r2SCAN on HSE06 geometries run on wurtzite aluminum nitride, Re at the Al position, charge -1, spin 5/2, about C3v symmetry, nucleus: N with 3 Al at 1.84 to 1.85 Å and 1 Re at 2.15 Å, 2.15 Å from the atom with the most spin, mean of 3 alike (remark: in a test radical the isotropic part was over 25% off the all-electron value) finished: a_iso(¹⁴N) = 4.38 MHz, nitrogen-14 anisotropic hyperfine parameter (A∥ − a)/2 = -0.19 MHz
DD-PBE0 on HSE06 geometries run on β-silicon nitride, B-Ti pair (B_Si–Ti_Si), charge 0, spin 1/2, about Cs symmetry, nucleus: N with 1 B at 1.63 Å, 1 Si at 1.78 Å and 1 Ti at 1.96 Å, with the most spin finished: a_iso(¹⁴N) = 26.3 MHz, nitrogen-14 anisotropic hyperfine parameter (A∥ − a)/2 = 35.0 MHz, e²Qq/h (¹⁴N) = 4.21 MHz, net spin within the atom's Voronoi cell = 0.720 electrons
HSE run on h-boron nitride [P63/mmc], Al-N pair (Al_B–N_B), at the measured lattice, charge +1, spin 1/2, about C1 symmetry, nucleus: N with 3 N at 1.34 to 1.40 Å, part of the defect and with the most spin finished: a_iso(¹⁴N) = 43.8 MHz, nitrogen-14 anisotropic hyperfine parameter (A∥ − a)/2 = 31.7 MHz, e²Qq/h (¹⁴N) = -5.59 MHz, EFG asymmetry (Vxx − Vyy)/Vzz = 0.13, net spin within the atom's Voronoi cell = 0.460 electrons, s-orbital spin population in the atom's PAW sphere = 0.021 electrons
PBEsol on HSE06 geometries run on wurtzite gallium nitride, Be at the Ga position, charge 0, spin 1/2, about C3v symmetry, nucleus: N with 4 Ga at 1.95 Å, 2.99 Å from the atom with the most spin, mean of 3 alike finished: a_iso(¹⁴N) = 2.96 MHz, nitrogen-14 anisotropic hyperfine parameter (A∥ − a)/2 = 2.85 MHz, e²Qq/h (¹⁴N) = 0.27 MHz, net spin within the atom's Voronoi cell = 0.053 electrons